r²SCAN+rVV10 predicts that Na3ScSb2Te6 (C2/m) has an electric field gradient Vzz at Sc of 0.28 ×10²¹ V/m², a scandium electric field gradient (EFG) asymmetry parameter of 0.62, an unsigned quadrupole coupling constant (QCC) of Sc of 1.48 MHz, a position of the highest-frequency peak in the scandium NQR spectrum of 0.304 MHz, an electric field gradient Vzz at Sb of 0.22 ×10²¹ V/m² and an antimony electric field gradient (EFG) asymmetry parameter of 0.06.
r²SCAN gives K2PaIr3O12 (C2) an electric field gradient Vzz at K of -0.66 ×10²¹ V/m², a potassium electric field gradient (EFG) asymmetry parameter of 0.50, an unsigned quadrupole coupling constant (QCC) of K of 0.961 MHz and a position of the highest-frequency peak in the potassium NQR spectrum of 0.500 MHz.
r²SCAN predicts that MgAg2Au3 (Cmmm) has an electric field gradient Vzz at Mg of -0.33 ×10²¹ V/m², a magnesium electric field gradient (EFG) asymmetry parameter of 0.85, an unsigned quadrupole coupling constant (QCC) of Mg of 1.58 MHz and a position of the highest-frequency peak in the magnesium NQR spectrum of 0.429 MHz.
r²SCAN predicts that Na4Pu3ZrS8 (R-3m) has an electric field gradient Vzz at Zr of -0.95 ×10²¹ V/m², a zirconium electric field gradient (EFG) asymmetry parameter of 0.00, an unsigned quadrupole coupling constant (QCC) of Zr of 4.03 MHz and a position of the highest-frequency peak in the zirconium NQR spectrum of 1.21 MHz.
r²SCAN+U predicts that ordered Ba0.5Sr3.5MnTi3O12 (Amm2) has an electric field gradient Vzz at Ba of 0.54 ×10²¹ V/m², a barium electric field gradient (EFG) asymmetry parameter of 0.50, an unsigned quadrupole coupling constant (QCC) of Ba of 3.08 MHz, a position of the highest-frequency peak in the barium NQR spectrum of 1.61 MHz, an electric field gradient Vzz at Mn of 3.74 ×10²¹ V/m² and a manganese electric field gradient (EFG) asymmetry parameter of 0.03.
r²SCAN+U gives Mg30SnVO32 (P4/mmm) an electric field gradient Vzz at Sn of 0.22 ×10²¹ V/m², a tin electric field gradient (EFG) asymmetry parameter of 0.00, an electric field gradient Vzz at V of 0.92 ×10²¹ V/m², a vanadium electric field gradient (EFG) asymmetry parameter of 0.00, an unsigned quadrupole coupling constant (QCC) of V of 1.16 MHz and a position of the highest-frequency peak in the vanadium NQR spectrum of 0.248 MHz.
r²SCAN gives Ho5Co2Bi (I4/mcm) an electric field gradient Vzz at Co of 2.26 ×10²¹ V/m², a cobalt electric field gradient (EFG) asymmetry parameter of 0.54, an unsigned quadrupole coupling constant (QCC) of Co of 23.0 MHz, a position of the highest-frequency peak in the cobalt NQR spectrum of 4.77 MHz, an electric field gradient Vzz at Bi of -1.70 ×10²¹ V/m² and a bismuth electric field gradient (EFG) asymmetry parameter of 0.24.
r²SCAN gives Ba2AgGa4Ge3 (P-4m2) an electric field gradient Vzz at Ba of -2.98 ×10²¹ V/m², a barium electric field gradient (EFG) asymmetry parameter of 0.08, an unsigned quadrupole coupling constant (QCC) of Ba of 17.0 MHz, a position of the highest-frequency peak in the barium NQR spectrum of 8.51 MHz, an electric field gradient Vzz at Ag of -6.21 ×10²¹ V/m² and a silver electric field gradient (EFG) asymmetry parameter of 0.00.
r²SCAN+U+rVV10 predicts that LiWBr6 (C2/m) has an electric field gradient Vzz at Li of 0.175 ×10²¹ V/m², a lithium electric field gradient (EFG) asymmetry parameter of 0.04, an unsigned quadrupole coupling constant (QCC) of Li of 0.169 MHz, a position of the highest-frequency peak in the lithium NQR spectrum of 0.085 MHz, an electric field gradient Vzz at W of 20.9 ×10²¹ V/m² and a tungsten electric field gradient (EFG) asymmetry parameter of 0.05.
r²SCAN+rVV10 gives TiSbTe4 (C2/m) an electric field gradient Vzz at Ti of 1.38 ×10²¹ V/m², a titanium electric field gradient (EFG) asymmetry parameter of 0.23, an unsigned quadrupole coupling constant (QCC) of Ti of 8.22 MHz, a position of the highest-frequency peak in the titanium NQR spectrum of 1.75 MHz, an electric field gradient Vzz at Sb of 5.20 ×10²¹ V/m² and an antimony electric field gradient (EFG) asymmetry parameter of 0.78.
r²SCAN gives Zr2FeSi (Amm2) an electric field gradient Vzz at Fe of 4.58 ×10²¹ V/m², an iron electric field gradient (EFG) asymmetry parameter of 0.80, an electric field gradient Vzz at Si of 0.76 ×10²¹ V/m² and a silicon electric field gradient (EFG) asymmetry parameter of 0.50.
r²SCAN gives Y2Au3Al4Sn (P-4m2) an electric field gradient Vzz at Y of 5.53 ×10²¹ V/m², an yttrium electric field gradient (EFG) asymmetry parameter of 0.23, an electric field gradient Vzz at Sn of -15.2 ×10²¹ V/m² and a tin electric field gradient (EFG) asymmetry parameter of 0.00.
r²SCAN predicts that LuTaB4 (Immm) has an electric field gradient Vzz at Lu of 9.28 ×10²¹ V/m², a lutetium electric field gradient (EFG) asymmetry parameter of 0.04, an unsigned quadrupole coupling constant (QCC) of Lu of 783 MHz, a position of the highest-frequency peak in the lutetium NQR spectrum of 168 MHz, an electric field gradient Vzz at Ta of 11.1 ×10²¹ V/m² and a tantalum electric field gradient (EFG) asymmetry parameter of 0.26.
r²SCAN predicts that Mg2ZnMoN4 (I-42m) has an electric field gradient Vzz at Mg of -0.58 ×10²¹ V/m², a magnesium electric field gradient (EFG) asymmetry parameter of 0.00, an unsigned quadrupole coupling constant (QCC) of Mg of 2.77 MHz, a position of the highest-frequency peak in the magnesium NQR spectrum of 0.832 MHz, an electric field gradient Vzz at Zn of 3.11 ×10²¹ V/m² and a zinc electric field gradient (EFG) asymmetry parameter of 0.00.
r²SCAN+rVV10 gives PtBi3Te (P2_1/m) an electric field gradient Vzz at Te of 16.5 ×10²¹ V/m² and a tellurium electric field gradient (EFG) asymmetry parameter of 0.30.
r²SCAN predicts that Ba2Lu(BO3)2Cl (P2_1/m) has an electric field gradient Vzz at Lu of 6.76 ×10²¹ V/m², a lutetium electric field gradient (EFG) asymmetry parameter of 0.11, an unsigned quadrupole coupling constant (QCC) of Lu of 570 MHz, a position of the highest-frequency peak in the lutetium NQR spectrum of 122 MHz, an electric field gradient Vzz at Cl of -1.30 ×10²¹ V/m² and a chlorine electric field gradient (EFG) asymmetry parameter of 0.79.